First-principles data

Calculations on MoO2Cl(ads) → MoOCl(ads) + O(ads) on hexagonal MoSi2(10-11) (Si termination) with harmonic transition-state theory on rev-vdW-DF2 (remark: this method missed its lab check on barriers; only an estimate, as no saddle converged) yield a log10 k_fwd (s⁻¹) at 200 °C of 5.6, a log10 k_fwd (s⁻¹) at 300 °C of 6.8, a log10 k_fwd (s⁻¹) at 400 °C of 7.7 and a lg(k_rev/s⁻¹) at 300 °C, site-normalised, unit coverages of 7.0.

Calculations on the reaction AlCpI2* → AlCpI* + I* on Al/Co-terminated CoAl(110) with harmonic transition-state theory on r²SCAN+rVV10//rev-vdW-DF2 (remark: the same calculation in rev-vdW-DF2 missed its lab check on barriers; a bond is so stretched that an adsorbate may be little more than its pieces; close to its periodic image, so may depend on the cell's size; the barrier may be far too high, as the path may not begin at the reactant's lowest pose; no saddle was found on the path; the slab's lower magnetic state isn't used) yield a log10 k_fwd (s⁻¹) at 200 °C of 7.0, a log10 k_fwd (s⁻¹) at 300 °C of 8.2 and a log10 k_fwd (s⁻¹) at 400 °C of 9.0.

Calculations on the surface step MoOF4* + B* → MoOF3* + BF* on the (110) face of molybdenum with harmonic transition-state theory on optB88-vdW//rev-vdW-DF2 (remark: the same calculation in rev-vdW-DF2 missed its lab check on barriers) yield a log10 of the forward rate constant in site⁻¹ s⁻¹ at 200 °C and unit coverages of 6.0, a log10 of the forward rate constant in site⁻¹ s⁻¹ at 300 °C and unit coverages of 7.2, a log10 of the forward rate constant in site⁻¹ s⁻¹ at 400 °C and unit coverages of 8.0 and a lg(k_rev/s⁻¹) at 300 °C, site-normalised, unit coverages of -2.1.

Calculations on CH3NCH2CHN(CH2)CH3* → CH3NCH2CH* + CH3NCH2* on Ni/Si-terminated NiSi(111) with harmonic transition-state theory on RPBE//rev-vdW-DF2 yield a log10 k_fwd (s⁻¹) at 200 °C of 5.5, a log10 k_fwd (s⁻¹) at 300 °C of 7.0, a log10 k_fwd (s⁻¹) at 400 °C of 8.1 and a lg(k_rev/s⁻¹) at 300 °C, site-normalised, unit coverages of -7.3.

Calculations on the step Si2H6* + Cl* → SiH3SiH2* + HCl* on the Si-terminated (111) facet of the C54 phase of TiSi2 with harmonic transition-state theory on optB88-vdW//rev-vdW-DF2 (remark: the same calculation in rev-vdW-DF2 missed its lab check on barriers; only an estimate, as no saddle converged) yield a log10 of the forward rate constant in site⁻¹ s⁻¹ at 200 °C and unit coverages of 2.1, a log10 of the forward rate constant in site⁻¹ s⁻¹ at 300 °C and unit coverages of 4.0, a log10 of the forward rate constant in site⁻¹ s⁻¹ at 400 °C and unit coverages of 5.3 and a lg(k_rev/s⁻¹) at 300 °C, site-normalised, unit coverages of 9.1.

Calculations on the reaction MoN(PF3)2* → Mo(PF3)2* + N* on Mo/N-terminated β-Mo2N(001) with harmonic transition-state theory on r²SCAN+rVV10//rev-vdW-DF2 (remark: the same calculation in rev-vdW-DF2 missed its lab check on barriers) yield a log10 k_fwd (s⁻¹) at 200 °C of 8.7, a log10 k_fwd (s⁻¹) at 300 °C of 9.4, a log10 k_fwd (s⁻¹) at 400 °C of 9.8 and a lg(k_rev/s⁻¹) at 300 °C, site-normalised, unit coverages of 6.7.

Calculations on the reaction ZrI4* + H* → ZrI3* + HI* on Si-terminated ZrSi2(021) (axes c < a < b) with harmonic transition-state theory on RPBE//rev-vdW-DF2 (remark: the saddle is mainly another motion than the bond's breaking) yield a log10 of the forward rate constant in site⁻¹ s⁻¹ at 200 °C and unit coverages of -4.9, a log10 of the forward rate constant in site⁻¹ s⁻¹ at 300 °C and unit coverages of -1.6, a log10 of the forward rate constant in site⁻¹ s⁻¹ at 400 °C and unit coverages of 0.7 and a lg(k_rev/s⁻¹) at 300 °C, site-normalised, unit coverages of 8.4.

With harmonic transition-state theory on r²SCAN+rVV10//rev-vdW-DF2, we obtain for the reaction CH2C(CH2)NH2* → CH2C(CH2)NH* + H* on Si-terminated CoSi2(111) (remark: the same calculation in rev-vdW-DF2 missed its lab check on barriers) a log10 k_fwd (s⁻¹) at 200 °C of 4.7, a log10 k_fwd (s⁻¹) at 300 °C of 6.1, a log10 k_fwd (s⁻¹) at 400 °C of 7.1 and a lg(k_rev/s⁻¹) at 300 °C, site-normalised, unit coverages of 3.2.

Calculations on CH3OH_ads → CH2OH_ads + H_ads on aluminum-terminated Al3Ta(110) with harmonic transition-state theory on optB88-vdW//rev-vdW-DF2 (remark: the same calculation in rev-vdW-DF2 missed its lab check on barriers) yield a log10 k_fwd (s⁻¹) at 200 °C of -4.1, a log10 k_fwd (s⁻¹) at 300 °C of -1.3, a log10 k_fwd (s⁻¹) at 400 °C of 0.7 and a base-10 logarithm of the reactive sticking coefficient at 300 °C of -11.2.

Calculations on the reaction CH3CCH* → CH2CCH* + H* on Si-terminated IrSi(011) (axes b < a < c) with harmonic transition-state theory on r²SCAN+rVV10//rev-vdW-DF2 (remark: the same calculation in rev-vdW-DF2 missed its lab check on barriers) yield a log10 k_fwd (s⁻¹) at 200 °C of 3.1, a log10 k_fwd (s⁻¹) at 300 °C of 4.8, a log10 k_fwd (s⁻¹) at 400 °C of 6.0, a lg(k_rev/s⁻¹) at 300 °C, site-normalised, unit coverages of 6.3 and a base-10 logarithm of the reactive sticking coefficient at 300 °C of 0.0.

Calculations on the surface dissociation step CNH2* + * → CNH* + H* on Hf/N-terminated HfN(100) with harmonic transition-state theory on RPBE//rev-vdW-DF2 (remark: the program warned about an electronic state) yield a log10 k_fwd (s⁻¹) at 200 °C of 7.8, a log10 k_fwd (s⁻¹) at 300 °C of 8.7, a log10 k_fwd (s⁻¹) at 400 °C of 9.4 and a lg(k_rev/s⁻¹) at 300 °C, site-normalised, unit coverages of -3.0.

With harmonic transition-state theory on rev-vdW-DF2, we obtain for the dissociation of adsorbed CH2CCHC into adsorbed CHCCHC and H on Ru(0001) (remark: this method missed its lab check on barriers) a log10 k_fwd (s⁻¹) at 200 °C of 9.7, a log10 k_fwd (s⁻¹) at 300 °C of 10.4, a log10 k_fwd (s⁻¹) at 400 °C of 10.8 and a lg(k_rev/s⁻¹) at 300 °C, site-normalised, unit coverages of 6.8.

Calculations on C2H4(a) → CH2CH(a) + H(a) on the Ir(111) surface with a preadsorbed carbon density of 3.9 atoms/nm² (1.03 nm² cell) with harmonic transition-state theory on r²SCAN+rVV10//rev-vdW-DF2 (remark: the same calculation in rev-vdW-DF2 missed its lab check on clean surfaces' barriers; the search may have missed a lower arrangement of the layer) yield a log10 k_fwd (s⁻¹) at 200 °C of 10.0, a log10 k_fwd (s⁻¹) at 300 °C of 10.5 and a log10 k_fwd (s⁻¹) at 400 °C of 10.9.

With harmonic transition-state theory on RPBE//rev-vdW-DF2, we obtain for CH2CNC* → CH2C* + CN* on Ni(111) a log10 k_fwd (s⁻¹) at 200 °C of 9.5, a log10 k_fwd (s⁻¹) at 300 °C of 10.3, a log10 k_fwd (s⁻¹) at 400 °C of 10.8 and a lg(k_rev/s⁻¹) at 300 °C, site-normalised, unit coverages of 4.4.

Calculations on the reaction Rh(acac)(CO)2* + H* → Rh(CO)2* + Hacac* on Al/Rh-terminated RhAl(110) (Hacac: acetylacetone (enol), acac: acetylacetonate) with harmonic transition-state theory on optB88-vdW//rev-vdW-DF2 (remark: the same calculation in rev-vdW-DF2 missed its lab check on barriers; the saddle is only one stage's, and another may be higher; DFT didn't follow the whole path) yield a log10 of the forward rate constant in site⁻¹ s⁻¹ at 200 °C and unit coverages of 0.6, a log10 of the forward rate constant in site⁻¹ s⁻¹ at 300 °C and unit coverages of 3.1, a log10 of the forward rate constant in site⁻¹ s⁻¹ at 400 °C and unit coverages of 4.9 and a lg(k_rev/s⁻¹) at 300 °C, site-normalised, unit coverages of 3.0.

Calculations on the surface reaction HfI2(ads) + H(ads) → HfI(ads) + HI(ads) on Si-terminated HfSi(210) (lattice parameters b < c < a) with harmonic transition-state theory on rev-vdW-DF2 (remark: this method missed its lab check on barriers; the saddle is only one stage's, and another may be higher; DFT didn't follow the whole path) yield a log10 of the forward rate constant in site⁻¹ s⁻¹ at 200 °C and unit coverages of -15.7, a log10 of the forward rate constant in site⁻¹ s⁻¹ at 300 °C and unit coverages of -10.7, a log10 of the forward rate constant in site⁻¹ s⁻¹ at 400 °C and unit coverages of -7.2 and a lg(k_rev/s⁻¹) at 300 °C, site-normalised, unit coverages of 9.0.

Calculations on dissociation of adsorbed W(OH)F4 into WOF4* and H* on Si-terminated t-WSi2(112) (tetragonal) with harmonic transition-state theory on optB88-vdW//rev-vdW-DF2 (remark: the same calculation in rev-vdW-DF2 missed its lab check on barriers) yield a log10 k_fwd (s⁻¹) at 200 °C of -0.2, a log10 k_fwd (s⁻¹) at 300 °C of 2.2 and a log10 k_fwd (s⁻¹) at 400 °C of 3.9.

Calculations on the reaction SiCH3* → CH3* + Si* on Si-terminated TiSi(210) (axes b < c < a) with harmonic transition-state theory on RPBE//rev-vdW-DF2 yield a log10 k_fwd (s⁻¹) at 200 °C of 4.2, a log10 k_fwd (s⁻¹) at 300 °C of 5.8, a log10 k_fwd (s⁻¹) at 400 °C of 7.0 and a lg(k_rev/s⁻¹) at 300 °C, site-normalised, unit coverages of 9.0.

With harmonic transition-state theory on optB88-vdW//rev-vdW-DF2, we obtain for the surface reaction CH3C(C)C_ads → CH3CC_ads + C_ads over Rh(111) (remark: the same calculation in rev-vdW-DF2 missed its lab check on barriers) a log10 k_fwd (s⁻¹) at 200 °C of 2.7, a log10 k_fwd (s⁻¹) at 300 °C of 4.6, a log10 k_fwd (s⁻¹) at 400 °C of 6.0 and a lg(k_rev/s⁻¹) at 300 °C, site-normalised, unit coverages of 4.5.

Calculations on the reaction Al(CH3CH(CH2)CH3)F2* → Al(CH3CH(CH2)CH3)F* + F* on Al-terminated Al3Ti(110) with harmonic transition-state theory on r²SCAN+rVV10//rev-vdW-DF2 (remark: the same calculation in rev-vdW-DF2 missed its lab check on barriers) yield a log10 k_fwd (s⁻¹) at 200 °C of 5.7, a log10 k_fwd (s⁻¹) at 300 °C of 7.0, a log10 k_fwd (s⁻¹) at 400 °C of 7.9, a lg(k_rev/s⁻¹) at 300 °C, site-normalised, unit coverages of 10.9 and a base-10 logarithm of the reactive sticking coefficient at 300 °C of 0.0.

Calculations on the reaction Al(Me-amd)(CH3)2* → Al(CH3)2* + Me-amd* on Al-terminated RuAl(100) (Me-amd: N,N'-dimethylacetamidinate) with harmonic transition-state theory on r²SCAN+rVV10//rev-vdW-DF2 (remark: the same calculation in rev-vdW-DF2 missed its lab check on barriers) yield a log10 k_fwd (s⁻¹) at 200 °C of 6.4, a log10 k_fwd (s⁻¹) at 300 °C of 7.9, a log10 k_fwd (s⁻¹) at 400 °C of 9.0, a lg(k_rev/s⁻¹) at 300 °C, site-normalised, unit coverages of 7.2 and a base-10 logarithm of the reactive sticking coefficient at 300 °C of 0.0.

With harmonic transition-state theory on optB88-vdW//rev-vdW-DF2, we obtain for the reaction Co(NO)* → Co* + NO* on Co/Si-terminated CoSi(100) (remark: the same calculation in rev-vdW-DF2 missed its lab check on barriers; an earlier saddle may be higher) a log10 k_fwd (s⁻¹) at 200 °C of 5.2, a log10 k_fwd (s⁻¹) at 300 °C of 6.5, a log10 k_fwd (s⁻¹) at 400 °C of 7.4 and a lg(k_rev/s⁻¹) at 300 °C, site-normalised, unit coverages of 10.7.

With harmonic transition-state theory on optB88-vdW//rev-vdW-DF2, we obtain for the elementary step *WCl6 + *SiH3 → *WCl5 + *SiH3Cl on the W(110) surface (remark: the same calculation in rev-vdW-DF2 missed its lab check on barriers; close to its periodic image, so may depend on the cell's size; only an estimate, as no saddle converged; further bonds break past the saddle) a log10 of the forward rate constant in site⁻¹ s⁻¹ at 200 °C and unit coverages of 8.3, a log10 of the forward rate constant in site⁻¹ s⁻¹ at 300 °C and unit coverages of 9.1, a log10 of the forward rate constant in site⁻¹ s⁻¹ at 400 °C and unit coverages of 9.7 and a lg(k_rev/s⁻¹) at 300 °C, site-normalised, unit coverages of -16.0.

With harmonic transition-state theory on RPBE//rev-vdW-DF2, we obtain for the transfer of SiH2 from adsorbed cyclo[C(CH3)(SiH2)CHCHCHCH] to the Si-terminated (011) face of PtSi (axis order b < a < c) to leave an adsorbed MeCp ligand a log10 k_fwd (s⁻¹) at 200 °C of 4.2, a log10 k_fwd (s⁻¹) at 300 °C of 6.0, a log10 k_fwd (s⁻¹) at 400 °C of 7.2 and a lg(k_rev/s⁻¹) at 300 °C, site-normalised, unit coverages of 6.3.